Calculated properties

When LiNb₃O₈ (P2₁/c, No. 14) is calculated with r2SCAN0 (remark: of the electrons alone, at long wavelengths), the refractive index (RI) is 2.13 and the birefringence is 0.0862.
We ran HSE06 on Nb₄O₁₅Sr₅ (P3̄c1, No. 165) (remark: of the electrons alone, at long wavelengths) and found that its refractive index (RI) is 2.05 and its birefringence is 0.126.